First-principles data

According to DFT (r2SCAN), silicon at the asymmetric Σ9 (111)/(-1-15)[1-10] tilt boundary in face-centered cubic copper (solute swapped for a Cu atom 2.2 Å from the plane of the boundary, one per 1.00 nm² of boundary area) (remark: this method missed its lab check) has a segregation energy from a substitutional site in bulk Cu (negative if bound) of -0.16 eV.
At the DFT (r2SCAN) level, Zr diffusion along the coincidence interface of Cu(111) with β-Si3N4(0001) (matched at 9:1 surface cells, rotated by 0°, Si3N4 strained by -0.3% and -0.3%) (remark: this method missed its lab check; an idealized interface; may depend on the cell's width) shows an energy of the pair of substitutional Zr and a vacancy on Cu sites above the most stable state of Zr there of 0.00 eV.
At the transition-state theory on r2SCAN+rVV10 with PBEsol's prefactor level, a Bi adatom on Hf(0001) (remark: this method missed its lab check on barriers; the slab's magnetism may be an artefact) shows a rate per path of hopping in the easiest direction (25 °C) of 8.8e+09 s⁻¹ and a rate per path of hopping in the easiest direction (100 °C) of 2.3e+10 s⁻¹.
According to RPBE//rev-vdW-DF2, the reaction Ti(CH3)2(Cp)* → Ti(CH3)(Cp)* + CH3* on Si-terminated TiSi(210) (axes b < c < a) has an activation barrier from the adsorbed reactant of 0.61 eV.
According to r2SCAN on HSE06 geometries, a pair made of a Ga substitutional on Hf and a W substitutional on Hf in ZrHfO4 [Pc, monoclinic] (polar orthorhombic phase, Hf and Zr in alternate (001) planes, charge -2, spin 3/2, about C1 symmetry, nucleus: W with 6 O at 2.05 to 2.20 Å, part of the defect and with the most spin) has a net spin on the atom (in its Voronoi cell) of 2.140 electrons.
At the RPBE//r2SCAN+rVV10 level, the reaction H2O(g) → OH* + H* (dissociative adsorption; OH goes to the Ga atom and H to the As atom) at a threefold atom at the trench's edge and the dimer atom that it bears (bare Ga and bare As) on clean GaAs(001)(2×4)-β2 (A = 2.55 nm² per surface cell) (remark: not checked against measurements) shows an adsorption energy before reaction (negative if bound) of -0.29 eV and a reaction energy (from the separated reactants to the product) of -0.08 eV.
At the LAK with a full core hole on r2SCAN geometries level, an O atom (neighbours Ga at 1.82 Å (which has 4 O), Zn at 1.94 Å (4 O), Zn at 1.96 Å (4 O)) in gallium zinc oxide (amorphous, 1 Ga per 5 Zn) (melt-quench model no. 7, without defects, 1 eV smearing, energy calibration from the experimental ZnO peak position) (remark: not checked against measurements; a learned potential made the glass) shows a peak cross-section of the O K-edge absorption (1st of 3 peaks) of 0.88 Mb, a peak cross-section of the O K-edge absorption (2nd of 3 peaks) of 0.99 Mb and a peak cross-section of the O K-edge absorption (3rd of 3 peaks) of 0.37 Mb.
According to B3LYP-D4/C-PCM, the second saddle point on the aqueous HF2⁻ cleavage path of the Si-Si bond of Si(SiH3)(OH)2-SiH3 (cluster model of silicon) (4 further explicit waters, etchant at 1 mol/L, associative path; at this point: 2 H transfers) has a Si-Si distance (bond to the leaving group) of 2.358 Å and a magnitude of the imaginary frequency of 875 cm-1.
At the r2SCAN + one-dimensional multiphonon theory with HSE06 coupling level, a Co substitutional on In in bixbyite In2O3 [Ia-3, cubic] (6-coordinate In site, mean In–O bond length 2.18 Å, spin-only moments 4 μB (charge 0) and 3 μB (charge -1)) (remark: the spin is unsure; a lower electronic state was found; the carrier changes its orbital on the way; a real capture probably passes through an excited state; one charge would lose its carrier to a band; the host also self-traps holes; from an extrapolated curve; other routes probably dominate; such values missed their lab check badly, and real capture can be far faster) shows a direct multiphonon capture cross-section at 300 K (hole capture at charge -1) of 1.5e-16 cm².
At the HISS level, V_Si near the interface of HfO2-capped SiO2 on Si(110) (2.7 Å into the Si from interface 4, the lower (110) face of Si against SiO2, at a site bonded to 4 Si) (remark: one site in one model; a nearby site is lower; a lower state of another sort isn't counted; not converged with the cell's size; the same calculation in HSE06 missed its lab check) shows a transition level above valence band of Si (+2/+1) of 0.06 eV and a transition level above valence band of Si (+1/0) of 0.63 eV.
According to HSE06 ΔSCF on r2SCAN+rVV10 geometries, a Si atom (in a molecule with no bond to the surface; bonded to 4 C) of intact adsorbed SiMe4 on bare amorphous InGaZnO4 substrate (adsorbate coverage of 0.86 per nm²) (remark: its lab check passed, but had no case like this; one small patch, and a learned potential made the glass) has a core-level Si 2p3/2 binding energy (from the vacuum level of the adsorbate-free surface, calibrated to one measured line) of 106.24 eV.
According to hybrid DFT (HSE06), a pair made of a C substitutional on N and a N vacancy in β-Si3N4 (at N sites with 3 Si neighbors (average 1.73 Å) and 3 Si neighbors (average 1.74 Å), spin moment 0 μB in the 0 charge state and 1 μB in the -1 charge state) has a transition level above valence band (0/-1) of 3.52 eV and a transition level below conduction band (0/-1) of 2.25 eV.
According to rev-vdW-DF2, bond cleavage in HCHO* yielding HCO* and H* on the (111) facet of Rh after preadsorption of 1.9 C5H4Et per nm² (in-plane cell area 1.57 nm²) (remark: this method missed its lab check on clean surfaces' barriers) has an activation barrier from the adsorbed reactant of 0.10 eV and a reverse activation barrier from the separately adsorbed products of 0.77 eV.
According to RPBE on rescaled r2SCAN geometries, an unsupported (0001) film with a thickness of 1.08 nm, made of hexagonal Os [P6_3/mmc, hexagonal] (thickness: 5 atomic layers, top-side adsorbate: ordered Cl at 7.7 atoms/nm², temperature: 300 K, transport direction: [11-20]) (remark: not checked against measurements; the adsorbed atoms are so close that they probably repel and overlap) has a ballistic conductance per width (Fermi level shifted by -0.2 eV) of 14.3 G₀/nm, a ballistic conductance per width (Fermi level shifted by -0.1 eV) of 15.5 G₀/nm, a ballistic conductance per width (Fermi level shifted by +0.1 eV) of 16.2 G₀/nm and a ballistic conductance per width (Fermi level shifted by +0.2 eV) of 17.1 G₀/nm.
At the HISS level, an O vacancy with added NH near the interface of amorphous SiO2 on amorphous InGaZnO4 (1.6 Å into the amorphous SiO2 from interface 1) (remark: one site in one model; shallow levels aren't counted; the passivant doesn't stay bonded at the defect) shows a stable charge with the Fermi level at the VBM of amorphous InGaZnO4 of 2 e and a stable charge with the Fermi level at the CBM of amorphous InGaZnO4 of 0.00 e.
According to DD-PBE0 on HSE06 geometries, B on Ga's site next to Li on Ga's site in wurtzite GaN [P63mc] (charge -1, spin 1/2, about C1 symmetry, nucleus: Ga with 4 N at 1.93 to 2.01 Å, 2.01 Å from the atom with the most spin) has a quadrupole coupling eQVzz/h of ⁶⁹Ga of 19.0 MHz and a net spin on the atom (in its Voronoi cell) of -0.006 electrons.
At the HSE06 ΔSCF on r2SCAN+rVV10 geometries level, a C atom (in C6H18N3Zr; bonded to 3 H and N; C-N 1.45 Å; one of 5 alike) of the adsorbed product of the step Zr(NMe2)4 → Zr(NMe2)3* + NMe2* on clean Ge(100)-p(2×2) surface with asymmetric dimers (adsorbate coverage of 0.78 per nm²) (remark: not checked against measurements; the product may have lower forms) shows a core-level C 1s binding-energy shift (relative to C bonded to 3 H and N in gaseous Zr(NMe2)4, a mean over 8 such atoms) of 0.19 eV.
According to PBEsol on HSE06 geometries, a Tc substitutional on Si in α-quartz SiO2 (charge +1, spin 1, about C2 symmetry, nucleus: O with 2 Si at 1.60 to 1.62 Å, 4.1 Å from the atom with the most spin, mean of 2 alike) has an isotropic ¹⁷O hyperfine coupling a of -1.10 MHz, an axial ¹⁷O hyperfine coupling b (A∥ = a + 2b) of -0.39 MHz, a quadrupole coupling eQVzz/h of ¹⁷O of -4.96 MHz and a net spin on the atom (in its Voronoi cell) of 0.004 electrons.
According to LAK on r2SCAN geometries, an O atom (bonded to 2 In and 1 Zn; to 2 In and 2 Zn without the defect; 3.19 Å from the defect) at an O vacancy (charge +2; the missing O was bonded to 2 In and 2 Zn; nearest metals Zn at 2.1 Å, In at 2.2 Å, In at 2.4 Å, Zn at 3.1 Å and In at 3.8 Å) in amorphous mixed oxide of indium, gallium and zinc in the atomic proportions 3:1:1 (remark: such values missed their lab check; a learned potential made the glass) has a quadrupole coupling C_Q of ¹⁷O of 3.76 MHz.
At the r2SCAN on HSE06 geometries level, Al on Ti's site next to N on O's site in anatase TiO2 [I41/amd] (charge +1, spin 1/2, about Cs symmetry) shows a net spin on all the Al atoms of 0.00 electrons, a net spin on all the N atoms of 0.63 electrons, a net spin on all the O atoms of 0.35 electrons and a net spin on all the Ti atoms of 0.03 electrons.
According to PBEsol on HSE06 geometries, F on O's site next to F on O's site in HfO2 [Pca21] (charge +1, spin 1/2, on the O site with 3 Hf at a mean 2.10 Å and the O site with 3 Hf at a mean 2.10 Å, about C1 symmetry, nucleus: Hf with 5 O at 2.05 to 2.31 Å and 2 F at 2.17 to 2.31 Å, with the most spin) (remark: hardly checked against measurements for such a metal; this charge is never the stable one; the electron may be partly the host's own; the orbital term is left out, and may be large; the isotropic part lacks core polarization) has an isotropic ¹⁷⁷Hf hyperfine coupling a of -3.21 MHz and an axial ¹⁷⁷Hf hyperfine coupling b (A∥ = a + 2b) of 7.46 MHz.
At the rev-vdW-DF2 level, Al(CH3)2 adsorbed on Al/Sc-terminated Al3Sc(111) precovered with 10.3 Sc per nm² (1.16 nm² cell) (remark: this method missed its lab check on clean surfaces) shows a formation energy (against Al(s), CH4(g) and H2(g)) of -0.34 eV and a change in adsorption energy from the clean surface (positive if weaker) of -0.63 eV.
According to rev-vdW-DF2//r2SCAN+rVV10, the removal of one surface atom as IrI3(g) on clean Ir(100) surface after uptake of 10.2 I atoms/nm² (surface area of 1.18 nm² per cell) (remark: not checked against measurements; a rebuilt layer, which a real surface needn't reach; an upper bound) has a removal energy (at the easiest site found, with any ligands taken from the surface) of 3.11 eV.
According to optB88-vdW on rev-vdW-DF2 geometries, an ordered monolayer of the carboxylic acid C12H22O2 (R-COOH → RCOO* + H*, R = undec-10-enyl, H* on a surface anion) on bare (-111)-oriented monoclinic ZrO2 surface (remark: this kind of calculation missed its lab check) has a packing density with the lowest energy per molecule (out of 2.25 and 4.51) of 2.25 molecules/nm².